DFT results

InH3 in Immm by HSE06+D3(BJ) => theoretical band gap 0.0 eV
SrAu2O4 in I41/a by DFT (PBEsol) => lowest optical phonon at the zone centre (negative if imaginary) 102.1 cm⁻¹, mean lattice thermal conductivity at 300 K 12.99 W/(m K), lattice thermal conductivity across the c axis at 300 K 11.97 W/(m K), lattice thermal conductivity along the c axis at 300 K 15.03 W/(m K), mean lattice thermal conductivity at 300 K with a single isotope of each element 13.01 W/(m K)
GeSiO4 in I4_1md, +1% axial strain in the [110] direction by rigid-ion Morse (force field) => volume 9 Å³ per atom
BaLaNO in R3m by AM05 => lowest optical phonon at the zone centre (negative if imaginary) 58.81 cm⁻¹
cubic CdS in F-43m by HSE06 hybrid DFT => theoretical band gap 2.1 eV; vs observed: band gap = 2.42 eV (sphalerite, 298 K)
Ti2PtPdGa2 in P-6m2, pressure: 12 GPa by WC => density of states within about 0.2 eV of the Fermi level 0.582 states/eV per atom
GaB3N4 in Pm by PET-MAD-S 1.6 (machine-learned potential) (remark: without LO-TO splitting) => highest zone-center phonon 1286 cm⁻¹
AgZn3InS5 in P1 by HSE06 hybrid DFT => theoretical band gap 2.5 eV
AgZn2GaSe4 in I-42m, +1.2% axial strain in the [110] direction by r2SCAN meta-GGA => lowest optical phonon at the zone centre (negative if imaginary) 45.99 cm⁻¹
SrCu2F6 in P-31m by PBEsol+DMFT => largest lasting moment of a d shell in the paramagnet 0.961 μB, largest instantaneous moment of a d shell 0.981 μB
La4Pt4Sb3As in Imm2 by MACE-MPA-0 (machine-learned potential) => highest zone-centre vibration of the computed cell 183.3 cm⁻¹
BaPdO3 in P6_322 by HSE06 hybrid DFT => volume 17 Å³ per atom
SbRh3 in Pm-3m by PET-OMat-S (machine-learned potential) (remark: without LO-TO splitting) => highest zone-center phonon 216 cm⁻¹
GeC in R3m by r2SCAN meta-GGA => density 5.902 g/cm³, mean distance to the nearest neighbour 1.977 Å, lattice constant a 3.227 Å, lattice constant c 55.46 Å, mean distance from the Ge site to its 4 nearest neighbours 1.978 Å
B2NP in Pmn21 by DFT-LDA => theoretical smallest direct gap 0.795 eV
Ni3Ga2Zn in P-3m1 by DFT (PBEsol) => resistivity times mean free path, ρλ (in the basal plane) 6.913 10⁻¹⁶ Ω m², resistivity times mean free path, ρλ (along c) 7.113 10⁻¹⁶ Ω m², Poisson's ratio (Hill average) 0.384, longitudinal speed of sound in a polycrystal 5.099 km/s, transverse speed of sound in a polycrystal 2.214 km/s, elastic Debye temperature 327.7 K
NiPdZn2As2 in P-4m2, -0.75% axial strain in the [100] direction by HSE12s => density of states within about 0.2 eV of the Fermi level 0.224 states/eV per atom, energy relative to the unstrained cell 0.214 meV/atom, uniaxial stress, positive in tension -0.548 GPa
LuNi4Ga in F-43m by r2SCAN meta-GGA => density 10.16 g/cm³, mean distance to the nearest neighbour 2.525 Å, lattice constant a 6.792 Å, mean distance from the Ga site to its 16 nearest neighbours 2.846 Å
Ca2AsF in Pmmn by r2SCAN meta-GGA => theoretical band gap 1.4 eV
GeSi3 in P-6m2, -3% biaxial (0001) strain at constant perpendicular cell length by DFT (PBEsol) => energy relative to the unstrained cell 28.05 meV/atom, mean in-plane stress, positive in tension -7.733 GPa
Cu3Au-type Pt3Sn, +2% biaxial (001) strain at constant perpendicular cell length by WC => density of states within about 0.2 eV of the Fermi level 0.320 states/eV per atom, mean Fermi velocity 2.947 10⁵ m/s
K2MgGeCl6 in R-3 by HSE06 hybrid DFT => theoretical smallest direct gap 4.533 eV
Pb5Ge3Si2 in R3m by SevenNet-0 (machine-learned potential) => formation energy 0.2 eV per atom
ZrPt6Si4 in P-6m2 by r2SCAN meta-GGA => lowest optical phonon at the zone centre (negative if imaginary) -25.23 cm⁻¹